Relaxed structures from a DFT study of a neutral N atom on Ge's site in clean Ge(001)-2×1, strained by −3.0% in its plane

They can include metastable forms and reference structures, such as a clean host or a free molecule. Learned potentials proposed many of the starting structures, and made any amorphous part.

A slab (Ge111H16N), relaxed in r2SCAN+rVV10 with the first 32 atoms held:
128
Lattice="10.975 0 0 0 10.975 0 0 0 32.5" pbc="T T F"
H 3.304 0.56 6
H 8.791 0.56 6
H 4.928 2.184 6
H 10.415 2.184 6
H 0.56 3.304 6
H 6.047 3.304 6
H 2.184 4.928 6
H 7.671 4.928 6
H 3.304 6.047 6
H 8.791 6.047 6
H 4.928 7.671 6
H 10.415 7.671 6
H 0.56 8.791 6
H 6.047 8.791 6
H 2.184 10.415 6
H 7.671 10.415 6
Ge 4.116 1.372 7.026
Ge 9.603 1.372 7.026
Ge 1.372 4.116 7.026
Ge 6.859 4.116 7.026
Ge 4.116 6.859 7.026
Ge 9.603 6.859 7.026
Ge 1.372 9.603 7.026
Ge 6.859 9.603 7.026
Ge 0 0 8.47
Ge 5.487 0 8.47
Ge 2.744 2.744 8.47
Ge 8.231 2.744 8.47
Ge 0 5.487 8.47
Ge 5.487 5.487 8.47
Ge 2.744 8.231 8.47
Ge 8.231 8.231 8.47
Ge 1.372 1.372 9.903
Ge 6.859 1.372 9.912
Ge 4.115 4.115 9.909
Ge 9.603 4.116 9.904
Ge 1.372 6.859 9.912
Ge 6.86 6.86 9.902
Ge 4.116 9.603 9.904
Ge 9.603 9.603 9.91
Ge 2.742 0 11.344
Ge 0 2.743 11.344
Ge 8.231 5.489 11.343
Ge 5.489 8.231 11.344
Ge 5.485 2.745 11.359
Ge 2.745 5.485 11.359
Ge 10.974 8.231 11.358
Ge 8.231 10.974 11.358
Ge 4.108 1.367 12.793
Ge 9.608 1.376 12.793
Ge 1.367 4.108 12.793
Ge 6.862 4.126 12.791
Ge 4.126 6.862 12.791
Ge 9.595 6.855 12.793
Ge 1.376 9.608 12.793
Ge 6.855 9.595 12.793
Ge 0.005 0.006 14.243
Ge 2.731 2.731 14.247
Ge 8.238 2.757 14.234
Ge 5.497 5.497 14.249
Ge 10.968 5.48 14.238
Ge 2.757 8.238 14.234
Ge 8.219 8.219 14.247
Ge 5.48 10.968 14.238
Ge 6.858 1.379 15.65
Ge 1.379 6.858 15.65
Ge 1.366 1.366 15.714
Ge 4.114 4.114 15.662
Ge 9.601 4.119 15.7
Ge 6.859 6.859 15.723
Ge 4.119 9.601 15.7
Ge 9.6 9.6 15.662
Ge 8.225 0.009 17.092
Ge 5.487 2.741 17.102
Ge 2.741 5.487 17.102
Ge 0.009 8.225 17.092
Ge 10.961 2.744 17.167
Ge 8.239 5.482 17.179
Ge 5.482 8.239 17.179
Ge 2.744 10.96 17.167
Ge 4.135 1.386 18.568
Ge 9.566 1.35 18.579
Ge 1.386 4.135 18.568
Ge 6.838 4.081 18.581
Ge 4.081 6.838 18.581
Ge 9.652 6.877 18.576
Ge 1.35 9.566 18.579
Ge 6.877 9.652 18.576
Ge 2.772 2.772 20.018
Ge 5.467 5.467 20.018
Ge 8.308 8.308 19.995
Ge 10.954 10.954 20.017
Ge 5.505 0.044 20.053
Ge 8.173 2.685 20.055
Ge 0.044 5.505 20.053
Ge 2.685 8.173 20.056
Ge 6.901 6.901 21.303
Ge 1.373 1.374 21.381
Ge 9.595 4.093 21.382
Ge 4.093 9.595 21.382
Ge 4.111 4.111 21.526
Ge 6.827 1.367 21.624
Ge 1.368 6.827 21.624
Ge 9.631 9.631 21.564
Ge 10.952 2.716 22.833
Ge 8.21 5.499 22.756
Ge 5.499 8.21 22.756
Ge 2.715 10.952 22.833
Ge 5.435 2.781 23.087
Ge 2.782 5.435 23.087
Ge 10.925 8.203 23.081
Ge 8.203 10.925 23.081
Ge 3.935 1.399 24.439
Ge 9.477 1.54 24.446
Ge 1.4 3.935 24.439
Ge 6.797 4.375 24.372
Ge 4.375 6.797 24.373
Ge 9.315 6.928 24.433
Ge 6.928 9.315 24.433
Ge 1.54 9.476 24.446
N 5.912 5.912 25.064
Ge 10.216 4.807 25.162
Ge 4.808 10.215 25.162
Ge 0.646 0.646 25.277
Ge 8.446 3.275 26.013
Ge 7.116 7.116 25.954
Ge 3.275 8.446 26.013
Ge 2.318 2.317 26.125

A slab (Ge111H16N), relaxed in r2SCAN+rVV10 with the first 32 atoms held:
128
Lattice="10.975 0 0 0 10.975 0 0 0 32.5" pbc="T T F"
H 3.304 0.56 6
H 8.791 0.56 6
H 4.928 2.184 6
H 10.415 2.184 6
H 0.56 3.304 6
H 6.047 3.304 6
H 2.184 4.928 6
H 7.671 4.928 6
H 3.304 6.047 6
H 8.791 6.047 6
H 4.928 7.671 6
H 10.415 7.671 6
H 0.56 8.791 6
H 6.047 8.791 6
H 2.184 10.415 6
H 7.671 10.415 6
Ge 4.116 1.372 7.026
Ge 9.603 1.372 7.026
Ge 1.372 4.116 7.026
Ge 6.859 4.116 7.026
Ge 4.116 6.859 7.026
Ge 9.603 6.859 7.026
Ge 1.372 9.603 7.026
Ge 6.859 9.603 7.026
Ge 0 0 8.47
Ge 5.487 0 8.47
Ge 2.744 2.744 8.47
Ge 8.231 2.744 8.47
Ge 0 5.487 8.47
Ge 5.487 5.487 8.47
Ge 2.744 8.231 8.47
Ge 8.231 8.231 8.47
Ge 1.372 1.372 9.904
Ge 6.86 1.372 9.912
Ge 4.115 4.115 9.91
Ge 9.604 4.115 9.902
Ge 1.372 6.86 9.912
Ge 6.859 6.859 9.904
Ge 4.115 9.604 9.902
Ge 9.603 9.603 9.911
Ge 2.744 -0.001 11.342
Ge -0.001 2.744 11.342
Ge 8.233 5.486 11.34
Ge 5.486 8.233 11.34
Ge 8.232 0 11.356
Ge 5.487 2.745 11.356
Ge 2.745 5.487 11.356
Ge 0 8.232 11.356
Ge 4.111 1.365 12.791
Ge 9.609 1.378 12.793
Ge 1.365 4.111 12.791
Ge 6.866 4.123 12.791
Ge 4.123 6.866 12.791
Ge 9.598 6.852 12.791
Ge 1.378 9.609 12.793
Ge 6.851 9.598 12.791
Ge 0.012 0.012 14.236
Ge 2.736 2.736 14.231
Ge 8.235 2.75 14.235
Ge 5.506 5.507 14.235
Ge 10.966 5.478 14.237
Ge 2.75 8.235 14.235
Ge 8.22 8.22 14.23
Ge 5.478 10.966 14.237
Ge 4.121 4.121 15.638
Ge 9.6 9.601 15.643
Ge 1.376 1.376 15.706
Ge 6.858 1.37 15.659
Ge 9.599 4.113 15.701
Ge 1.37 6.858 15.659
Ge 6.866 6.866 15.717
Ge 4.113 9.599 15.701
Ge 5.484 2.754 17.08
Ge 2.754 5.484 17.08
Ge 10.966 8.235 17.085
Ge 8.235 10.967 17.085
Ge 10.969 2.744 17.156
Ge 8.243 5.488 17.167
Ge 5.488 8.243 17.167
Ge 2.744 10.969 17.156
Ge 9.587 1.328 18.565
Ge 4.14 1.402 18.554
Ge 1.401 4.14 18.554
Ge 6.836 4.09 18.564
Ge 4.089 6.836 18.564
Ge 9.644 6.884 18.582
Ge 1.328 9.587 18.565
Ge 6.884 9.644 18.582
Ge 5.549 0.097 20.022
Ge 2.741 2.741 19.998
Ge 8.203 2.694 19.992
Ge 0.097 5.549 20.022
Ge 5.451 5.451 20.007
Ge 2.694 8.203 19.992
Ge 8.268 8.268 20.013
Ge 10.936 10.936 20.046
Ge 9.668 4.075 21.288
Ge 4.075 9.668 21.289
Ge 1.362 1.361 21.418
Ge 6.859 6.859 21.357
Ge 4.086 4.086 21.499
Ge 6.889 1.416 21.611
Ge 1.416 6.889 21.611
Ge 9.592 9.592 21.58
Ge 8.298 5.436 22.674
Ge 5.436 8.299 22.674
Ge 10.968 2.761 22.819
Ge 2.761 10.968 22.82
Ge 5.433 2.785 23.048
Ge 2.785 5.434 23.048
Ge 10.974 8.241 23.084
Ge 8.241 10.974 23.084
Ge 6.785 4.416 24.319
Ge 4.415 6.785 24.319
Ge 4.162 1.227 24.436
Ge 9.696 1.419 24.443
Ge 1.226 4.162 24.436
Ge 9.625 6.634 24.357
Ge 6.634 9.625 24.358
Ge 1.418 9.696 24.444
N 6.114 6.114 24.932
Ge 7.441 7.441 25.057
Ge 2.054 2.054 25.248
Ge 8.836 3.544 25.325
Ge 3.544 8.837 25.324
Ge 0.398 0.398 26.063
Ge 10.602 5.154 26.104
Ge 5.155 10.603 26.105

A slab (Ge111H16N), relaxed in r2SCAN+rVV10 with the first 32 atoms held:
128
Lattice="10.975 0 0 0 10.975 0 0 0 32.5" pbc="T T F"
H 3.304 0.56 6
H 8.791 0.56 6
H 4.928 2.184 6
H 10.415 2.184 6
H 0.56 3.304 6
H 6.047 3.304 6
H 2.184 4.928 6
H 7.671 4.928 6
H 3.304 6.047 6
H 8.791 6.047 6
H 4.928 7.671 6
H 10.415 7.671 6
H 0.56 8.791 6
H 6.047 8.791 6
H 2.184 10.415 6
H 7.671 10.415 6
Ge 4.116 1.372 7.026
Ge 9.603 1.372 7.026
Ge 1.372 4.116 7.026
Ge 6.859 4.116 7.026
Ge 4.116 6.859 7.026
Ge 9.603 6.859 7.026
Ge 1.372 9.603 7.026
Ge 6.859 9.603 7.026
Ge 0 0 8.47
Ge 5.487 0 8.47
Ge 2.744 2.744 8.47
Ge 8.231 2.744 8.47
Ge 0 5.487 8.47
Ge 5.487 5.487 8.47
Ge 2.744 8.231 8.47
Ge 8.231 8.231 8.47
Ge 1.372 1.371 9.905
Ge 6.86 1.373 9.91
Ge 4.116 4.116 9.911
Ge 9.602 4.115 9.904
Ge 1.372 6.86 9.909
Ge 6.858 6.859 9.904
Ge 4.115 9.604 9.904
Ge 9.604 9.603 9.91
Ge 2.745 0.001 11.345
Ge 10.973 2.743 11.343
Ge 8.229 5.484 11.343
Ge 5.486 8.231 11.342
Ge 8.231 -0.001 11.352
Ge 5.492 2.747 11.356
Ge 2.743 5.488 11.353
Ge 0.003 8.233 11.354
Ge 4.115 1.371 12.789
Ge 9.607 1.374 12.792
Ge 1.365 4.112 12.788
Ge 6.867 4.12 12.802
Ge 4.118 6.864 12.791
Ge 9.598 6.853 12.784
Ge 1.378 9.609 12.796
Ge 6.854 9.599 12.788
Ge 0.011 0.013 14.238
Ge 2.742 2.744 14.227
Ge 8.24 2.741 14.244
Ge 5.493 5.501 14.24
Ge 10.96 5.478 14.23
Ge 2.751 8.236 14.24
Ge 8.227 8.224 14.225
Ge 5.481 10.968 14.232
Ge 1.385 1.382 15.694
Ge 6.855 1.364 15.668
Ge 4.11 4.123 15.662
Ge 9.61 4.107 15.703
Ge 1.359 6.856 15.653
Ge 6.864 6.87 15.697
Ge 4.118 9.607 15.698
Ge 9.602 9.601 15.651
Ge 2.746 0.005 17.149
Ge 5.473 2.738 17.095
Ge 2.729 5.493 17.096
Ge 8.222 5.476 17.138
Ge 10.968 8.231 17.091
Ge 8.238 10.965 17.098
Ge 0.033 2.755 17.159
Ge 5.503 8.253 17.152
Ge 9.615 1.341 18.543
Ge 4.083 6.867 18.538
Ge 9.619 6.859 18.548
Ge 4.129 1.392 18.585
Ge 1.415 4.141 18.609
Ge 6.827 4.089 18.558
Ge 1.35 9.588 18.555
Ge 6.888 9.635 18.599
Ge 5.531 0.066 20.047
Ge 8.228 2.705 19.96
Ge 5.398 5.444 19.97
Ge 0.032 5.542 20.025
Ge 2.734 8.244 20.001
Ge 8.258 8.215 20.007
Ge 10.95 10.933 20.019
Ge 2.786 2.759 20.071
Ge 9.581 4.116 21.349
Ge 6.763 6.856 21.33
Ge 1.353 1.36 21.419
Ge 4.101 9.662 21.401
Ge 6.926 1.409 21.548
Ge 1.402 6.894 21.516
Ge 9.61 9.552 21.51
Ge 4.137 4.137 21.595
Ge 8.13 5.471 22.727
Ge 10.912 2.743 22.814
Ge 5.439 8.225 22.798
Ge 2.835 0.128 22.869
Ge 2.692 5.498 23.023
Ge 0.054 8.26 23.003
Ge 8.228 10.896 22.973
Ge 5.755 2.956 23.056
N 7.113 4.196 23.907
Ge 9.605 6.729 24.297
Ge 9.676 1.243 24.391
Ge 1.172 4.147 24.39
Ge 4.308 6.698 24.388
Ge 6.72 9.591 24.376
Ge 1.419 9.771 24.434
Ge 4.337 1.392 24.494
Ge 8.708 3.436 24.801
Ge 2.132 2.112 25.217
Ge 7.535 7.471 25.187
Ge 3.556 8.881 25.205
Ge 6.173 5.344 25.529
Ge 10.341 5.02 25.941
Ge 0.436 0.46 26.084
Ge 5.2 10.596 26.066

A slab (Ge111H16N), relaxed in r2SCAN+rVV10 with the first 32 atoms held:
128
Lattice="10.975 0 0 0 10.975 0 0 0 32.5" pbc="T T F"
H 3.304 0.56 6
H 8.791 0.56 6
H 4.928 2.184 6
H 10.415 2.184 6
H 0.56 3.304 6
H 6.047 3.304 6
H 2.184 4.928 6
H 7.671 4.928 6
H 3.304 6.047 6
H 8.791 6.047 6
H 4.928 7.671 6
H 10.415 7.671 6
H 0.56 8.791 6
H 6.047 8.791 6
H 2.184 10.415 6
H 7.671 10.415 6
Ge 4.116 1.372 7.026
Ge 9.603 1.372 7.026
Ge 1.372 4.116 7.026
Ge 6.859 4.116 7.026
Ge 4.116 6.859 7.026
Ge 9.603 6.859 7.026
Ge 1.372 9.603 7.026
Ge 6.859 9.603 7.026
Ge 0 0 8.47
Ge 5.487 0 8.47
Ge 2.744 2.744 8.47
Ge 8.231 2.744 8.47
Ge 0 5.487 8.47
Ge 5.487 5.487 8.47
Ge 2.744 8.231 8.47
Ge 8.231 8.231 8.47
Ge 1.372 1.371 9.904
Ge 6.86 1.373 9.911
Ge 4.117 4.116 9.91
Ge 9.602 4.115 9.904
Ge 1.371 6.86 9.91
Ge 6.859 6.859 9.904
Ge 4.115 9.603 9.905
Ge 9.604 9.603 9.909
Ge 2.745 0.001 11.345
Ge -0.001 2.742 11.342
Ge 8.228 5.485 11.343
Ge 5.487 8.23 11.343
Ge 8.232 -0.001 11.353
Ge 5.491 2.748 11.356
Ge 2.743 5.488 11.352
Ge 0.002 8.234 11.354
Ge 4.115 1.372 12.788
Ge 9.608 1.375 12.791
Ge 1.368 4.11 12.788
Ge 6.864 4.123 12.802
Ge 4.118 6.863 12.792
Ge 9.597 6.854 12.784
Ge 1.378 9.61 12.796
Ge 6.856 9.597 12.788
Ge 0.005 0.007 14.24
Ge 2.737 2.737 14.232
Ge 8.245 2.749 14.24
Ge 5.485 5.496 14.244
Ge 10.968 5.483 14.225
Ge 2.756 8.242 14.238
Ge 8.221 8.216 14.23
Ge 5.488 10.974 14.227
Ge 1.376 1.374 15.698
Ge 6.866 1.367 15.662
Ge 4.108 4.111 15.668
Ge 9.613 4.12 15.697
Ge 1.37 6.858 15.651
Ge 6.851 6.866 15.703
Ge 4.126 9.616 15.693
Ge 9.6 9.591 15.653
Ge 2.749 0.002 17.149
Ge 5.482 2.729 17.095
Ge 2.734 5.494 17.098
Ge 8.22 5.479 17.138
Ge 0 8.224 17.091
Ge 8.237 10.96 17.096
Ge 0.022 2.759 17.152
Ge 5.499 8.264 17.159
Ge 9.611 1.34 18.538
Ge 4.084 6.872 18.543
Ge 9.603 6.875 18.548
Ge 4.135 1.386 18.585
Ge 1.404 4.144 18.598
Ge 6.833 4.083 18.558
Ge 1.357 9.581 18.555
Ge 6.885 9.646 18.609
Ge 8.188 2.654 19.97
Ge 2.81 2.787 20.047
Ge 5.448 5.485 19.96
Ge 10.959 5.514 20.008
Ge 2.702 8.207 20.019
Ge 8.286 8.263 20.025
Ge 0.012 10.965 20.001
Ge 5.502 0.043 20.071
Ge 9.6 4.019 21.33
Ge 6.859 6.838 21.35
Ge 1.43 1.357 21.401
Ge 4.104 9.585 21.419
Ge 4.153 4.183 21.548
Ge 1.321 6.867 21.51
Ge 9.638 9.633 21.516
Ge 6.881 1.393 21.595
Ge 8.215 5.386 22.727
Ge 10.969 2.695 22.799
Ge 5.486 8.168 22.815
Ge 2.873 0.092 22.868
Ge 2.665 5.485 22.974
Ge 0.03 8.286 23.002
Ge 8.242 10.923 23.023
Ge 5.699 3.011 23.056
N 6.941 4.369 23.907
Ge 9.473 6.862 24.297
Ge 9.441 1.564 24.388
Ge 1.36 3.976 24.377
Ge 3.986 6.933 24.392
Ge 6.891 9.403 24.39
Ge 1.541 9.651 24.433
Ge 4.135 1.593 24.494
Ge 6.18 5.965 24.799
Ge 0.649 0.814 25.204
Ge 10.215 4.791 25.186
Ge 4.856 10.364 25.218
Ge 8.086 3.431 25.528
Ge 7.764 7.597 25.94
Ge 2.365 2.456 26.066
Ge 3.204 8.669 26.085

A slab (Ge111H16N, net moment 1 μB), relaxed in r2SCAN+rVV10 with the first 32 atoms held:
128
Lattice="10.975 0 0 0 10.975 0 0 0 32.5" pbc="T T F"
H 3.304 0.56 6
H 8.791 0.56 6
H 4.928 2.184 6
H 10.415 2.184 6
H 0.56 3.304 6
H 6.047 3.304 6
H 2.184 4.928 6
H 7.671 4.928 6
H 3.304 6.047 6
H 8.791 6.047 6
H 4.928 7.671 6
H 10.415 7.671 6
H 0.56 8.791 6
H 6.047 8.791 6
H 2.184 10.415 6
H 7.671 10.415 6
Ge 4.116 1.372 7.026
Ge 9.603 1.372 7.026
Ge 1.372 4.116 7.026
Ge 6.859 4.116 7.026
Ge 4.116 6.859 7.026
Ge 9.603 6.859 7.026
Ge 1.372 9.603 7.026
Ge 6.859 9.603 7.026
Ge 0 0 8.47
Ge 5.487 0 8.47
Ge 2.744 2.744 8.47
Ge 8.231 2.744 8.47
Ge 0 5.487 8.47
Ge 5.487 5.487 8.47
Ge 2.744 8.231 8.47
Ge 8.231 8.231 8.47
Ge 1.373 1.371 9.904
Ge 6.859 1.373 9.911
Ge 4.116 4.116 9.91
Ge 9.602 4.115 9.904
Ge 1.371 6.86 9.91
Ge 6.859 6.858 9.904
Ge 4.115 9.603 9.904
Ge 9.604 9.603 9.909
Ge 2.745 0.001 11.345
Ge 0 2.742 11.342
Ge 8.228 5.484 11.344
Ge 5.487 8.23 11.342
Ge 5.49 2.748 11.356
Ge 2.742 5.487 11.353
Ge 0.001 8.233 11.355
Ge 8.231 10.974 11.353
Ge 4.115 1.371 12.789
Ge 9.607 1.375 12.79
Ge 1.367 4.109 12.789
Ge 6.863 4.122 12.803
Ge 4.118 6.864 12.79
Ge 9.598 6.853 12.785
Ge 1.377 9.61 12.795
Ge 6.856 9.596 12.789
Ge 0.003 0.006 14.238
Ge 2.736 2.735 14.233
Ge 8.245 2.748 14.24
Ge 5.484 5.497 14.242
Ge 10.968 5.482 14.229
Ge 2.756 8.243 14.236
Ge 8.22 8.215 14.23
Ge 5.487 10.972 14.228
Ge 1.373 1.372 15.697
Ge 6.867 1.364 15.661
Ge 4.105 4.114 15.665
Ge 9.611 4.118 15.699
Ge 1.373 6.86 15.65
Ge 6.849 6.864 15.704
Ge 4.123 9.615 15.695
Ge 9.599 9.59 15.652
Ge 5.483 2.733 17.087
Ge 2.732 5.494 17.1
Ge 8.217 5.477 17.142
Ge 0 8.224 17.089
Ge 8.235 10.955 17.097
Ge 2.743 0 17.15
Ge 0.019 2.756 17.154
Ge 5.492 8.257 17.159
Ge 9.607 1.338 18.539
Ge 9.609 6.871 18.546
Ge 4.132 1.393 18.572
Ge 1.396 4.147 18.598
Ge 6.83 4.079 18.561
Ge 4.082 6.867 18.552
Ge 1.357 9.574 18.56
Ge 6.879 9.637 18.605
Ge 5.493 0.046 20.048
Ge 8.188 2.653 19.974
Ge 2.816 2.801 20.038
Ge 5.446 5.477 19.969
Ge 10.955 5.511 20.019
Ge 2.697 8.198 20.031
Ge 8.284 8.251 20.018
Ge 0.004 10.958 20.001
Ge 9.571 4.039 21.346
Ge 6.857 6.836 21.349
Ge 1.427 1.371 21.371
Ge 4.116 9.583 21.405
Ge 1.322 6.852 21.531
Ge 9.627 9.623 21.51
Ge 6.863 1.384 21.577
Ge 4.14 4.189 21.565
Ge 2.841 0.076 22.838
Ge 10.963 2.693 22.784
Ge 8.127 5.342 22.778
Ge 5.471 8.156 22.798
Ge 2.682 5.504 23.023
Ge 10.959 8.251 23.005
Ge 8.204 10.897 23
Ge 5.683 2.983 23.053
N 6.926 4.287 23.926
Ge 9.406 1.551 24.344
Ge 9.408 6.855 24.336
Ge 1.377 3.953 24.397
Ge 4.119 6.892 24.385
Ge 6.92 9.344 24.391
Ge 1.509 9.634 24.403
Ge 4.117 1.556 24.476
Ge 10.187 4.76 25.14
Ge 0.597 0.794 25.228
Ge 4.853 10.313 25.166
Ge 6.116 5.632 25.278
Ge 8.014 3.381 25.523
Ge 7.735 7.576 26.014
Ge 3.192 8.621 26.017
Ge 2.358 2.411 26.078

A slab (Ge111H16N, net moment 1 μB), relaxed in r2SCAN+rVV10 with the first 32 atoms held:
128
Lattice="10.975 0 0 0 10.975 0 0 0 32.5" pbc="T T F"
H 3.304 0.56 6
H 8.791 0.56 6
H 4.928 2.184 6
H 10.415 2.184 6
H 0.56 3.304 6
H 6.047 3.304 6
H 2.184 4.928 6
H 7.671 4.928 6
H 3.304 6.047 6
H 8.791 6.047 6
H 4.928 7.671 6
H 10.415 7.671 6
H 0.56 8.791 6
H 6.047 8.791 6
H 2.184 10.415 6
H 7.671 10.415 6
Ge 4.116 1.372 7.026
Ge 9.603 1.372 7.026
Ge 1.372 4.116 7.026
Ge 6.859 4.116 7.026
Ge 4.116 6.859 7.026
Ge 9.603 6.859 7.026
Ge 1.372 9.603 7.026
Ge 6.859 9.603 7.026
Ge 0 0 8.47
Ge 5.487 0 8.47
Ge 2.744 2.744 8.47
Ge 8.231 2.744 8.47
Ge 0 5.487 8.47
Ge 5.487 5.487 8.47
Ge 2.744 8.231 8.47
Ge 8.231 8.231 8.47
Ge 1.373 1.371 9.904
Ge 6.859 1.373 9.911
Ge 4.116 4.117 9.91
Ge 9.603 4.114 9.905
Ge 1.371 6.861 9.91
Ge 6.859 6.858 9.903
Ge 4.115 9.602 9.905
Ge 9.604 9.604 9.909
Ge 2.745 0.001 11.345
Ge 0 2.741 11.343
Ge 8.229 5.485 11.343
Ge 5.487 8.228 11.343
Ge 8.232 0 11.353
Ge 5.491 2.749 11.356
Ge 2.742 5.488 11.353
Ge 0.001 8.234 11.355
Ge 4.115 1.371 12.789
Ge 9.608 1.374 12.793
Ge 1.367 4.109 12.788
Ge 6.863 4.125 12.801
Ge 4.118 6.863 12.792
Ge 9.597 6.854 12.785
Ge 1.377 9.611 12.795
Ge 6.855 9.596 12.787
Ge 0.004 0.006 14.242
Ge 2.737 2.736 14.232
Ge 8.244 2.752 14.239
Ge 5.484 5.496 14.246
Ge 10.966 5.481 14.226
Ge 2.756 8.244 14.237
Ge 8.22 8.217 14.23
Ge 5.488 10.972 14.227
Ge 1.372 6.856 15.646
Ge 1.373 1.377 15.699
Ge 6.871 1.364 15.659
Ge 4.11 4.107 15.67
Ge 9.609 4.122 15.7
Ge 6.848 6.87 15.703
Ge 4.122 9.619 15.694
Ge 9.602 9.586 15.656
Ge 5.486 2.721 17.095
Ge 2.733 5.492 17.095
Ge 8.216 5.484 17.142
Ge 0.001 8.213 17.091
Ge 8.245 10.963 17.096
Ge 2.743 0.004 17.152
Ge 0.018 2.759 17.157
Ge 5.493 8.267 17.16
Ge 9.613 1.34 18.549
Ge 4.076 6.874 18.541
Ge 4.132 1.386 18.586
Ge 6.83 4.082 18.556
Ge 1.395 4.153 18.598
Ge 9.604 6.872 18.557
Ge 1.351 9.578 18.552
Ge 6.882 9.655 18.601
Ge 8.188 2.66 19.976
Ge 2.807 2.798 20.04
Ge 5.438 5.481 19.952
Ge 10.949 5.503 20.029
Ge 2.687 8.199 20.02
Ge 8.287 8.28 20.016
Ge 0.016 10.956 20.014
Ge 5.498 0.04 20.075
Ge 6.893 6.808 21.31
Ge 1.455 1.348 21.391
Ge 9.617 3.982 21.361
Ge 4.121 9.548 21.411
Ge 4.133 4.198 21.548
Ge 1.304 6.875 21.524
Ge 9.628 9.638 21.532
Ge 6.868 1.407 21.593
Ge 8.225 5.383 22.735
Ge 0.038 2.666 22.834
Ge 5.522 8.119 22.793
Ge 2.898 0.066 22.869
Ge 5.689 3.037 23.049
Ge 2.635 5.479 22.987
Ge 10.964 8.269 23.03
Ge 8.232 10.951 23.026
N 6.908 4.412 23.882
Ge 9.451 6.82 24.331
Ge 9.384 1.617 24.416
Ge 1.28 4.029 24.409
Ge 3.965 6.95 24.374
Ge 6.867 9.418 24.362
Ge 1.491 9.697 24.412
Ge 4.11 1.651 24.506
Ge 6.156 5.968 24.863
Ge 0.6 0.873 25.238
Ge 4.819 10.4 25.179
Ge 10.236 4.876 25.515
Ge 8.043 3.485 25.559
Ge 7.752 7.643 25.944
Ge 2.339 2.515 26.073
Ge 3.163 8.695 26.053

A slab (Ge111H16N), relaxed in r2SCAN+rVV10 with the first 32 atoms held:
128
Lattice="10.975 0 0 0 10.975 0 0 0 32.5" pbc="T T F"
H 3.304 0.56 6
H 8.791 0.56 6
H 4.928 2.184 6
H 10.415 2.184 6
H 0.56 3.304 6
H 6.047 3.304 6
H 2.184 4.928 6
H 7.671 4.928 6
H 3.304 6.047 6
H 8.791 6.047 6
H 4.928 7.671 6
H 10.415 7.671 6
H 0.56 8.791 6
H 6.047 8.791 6
H 2.184 10.415 6
H 7.671 10.415 6
Ge 4.116 1.372 7.026
Ge 9.603 1.372 7.026
Ge 1.372 4.116 7.026
Ge 6.859 4.116 7.026
Ge 4.116 6.859 7.026
Ge 9.603 6.859 7.026
Ge 1.372 9.603 7.026
Ge 6.859 9.603 7.026
Ge 0 0 8.47
Ge 5.487 0 8.47
Ge 2.744 2.744 8.47
Ge 8.231 2.744 8.47
Ge 0 5.487 8.47
Ge 5.487 5.487 8.47
Ge 2.744 8.231 8.47
Ge 8.231 8.231 8.47
Ge 1.372 1.372 9.903
Ge 6.857 1.374 9.912
Ge 4.118 4.113 9.912
Ge 9.603 4.116 9.903
Ge 1.371 6.86 9.911
Ge 6.86 6.86 9.903
Ge 4.115 9.603 9.903
Ge 9.604 9.602 9.911
Ge 2.743 -0.001 11.341
Ge 0 2.744 11.339
Ge 8.232 5.488 11.341
Ge 5.487 8.231 11.34
Ge 8.231 0 11.352
Ge 5.487 2.744 11.365
Ge 2.744 5.487 11.352
Ge 0 8.231 11.359
Ge 4.106 1.36 12.797
Ge 9.608 1.378 12.786
Ge 1.367 4.11 12.786
Ge 6.869 4.127 12.797
Ge 4.121 6.864 12.788
Ge 9.597 6.852 12.794
Ge 1.378 9.61 12.794
Ge 6.854 9.598 12.788
Ge 0.005 0.012 14.232
Ge 2.725 2.732 14.235
Ge 8.25 2.756 14.235
Ge 5.496 5.504 14.237
Ge 10.97 5.475 14.232
Ge 2.759 8.241 14.233
Ge 8.216 8.221 14.233
Ge 5.479 10.959 14.237
Ge 6.858 1.378 15.644
Ge 4.117 4.11 15.644
Ge 1.376 6.859 15.648
Ge 9.598 9.604 15.648
Ge 1.357 1.375 15.71
Ge 9.619 4.113 15.71
Ge 6.851 6.873 15.713
Ge 4.124 9.589 15.713
Ge 2.744 -0.001 17.14
Ge 8.223 0.005 17.077
Ge 5.488 2.744 17.082
Ge 2.752 5.483 17.077
Ge 8.232 5.488 17.14
Ge 0 8.232 17.072
Ge 0 2.744 17.193
Ge 5.488 8.231 17.203
Ge 9.622 6.887 18.543
Ge 1.354 9.575 18.543
Ge 9.542 1.342 18.583
Ge 4.135 1.393 18.551
Ge 1.433 4.145 18.583
Ge 6.841 4.094 18.552
Ge 4.088 6.794 18.594
Ge 6.888 9.668 18.595
Ge 5.507 0.083 20.047
Ge 8.137 2.701 20.043
Ge 2.839 2.785 20.042
Ge 5.468 5.404 20.047
Ge 0.034 5.528 19.975
Ge 2.694 8.178 19.995
Ge 8.282 8.284 19.995
Ge 10.941 10.934 19.975
Ge 1.368 1.378 21.305
Ge 9.603 4.113 21.306
Ge 6.858 6.888 21.324
Ge 4.114 9.578 21.324
Ge 1.372 6.83 21.526
Ge 9.605 9.631 21.526
Ge 6.705 1.509 21.684
Ge 4.272 3.975 21.684
Ge 2.791 0.052 22.698
Ge -0.001 2.747 22.732
Ge 8.179 5.44 22.699
N 5.488 2.742 22.834
Ge 5.487 8.235 22.781
Ge 8.213 0.016 23.034
Ge 2.766 5.47 23.033
Ge 0.001 8.23 23.049
Ge 4.199 1.627 24.055
Ge 6.78 3.853 24.057
Ge 9.616 1.499 24.36
Ge 1.367 3.985 24.361
Ge 9.42 6.801 24.362
Ge 4.015 7.065 24.391
Ge 6.969 9.394 24.394
Ge 1.561 9.655 24.363
Ge 6.042 5.983 25.027
Ge 4.94 10.473 25.027
Ge 0.806 0.795 25.213
Ge 10.177 4.687 25.215
Ge 2.604 2.485 25.886
Ge 8.379 2.997 25.887
Ge 7.734 7.625 26.017
Ge 3.249 8.831 26.015
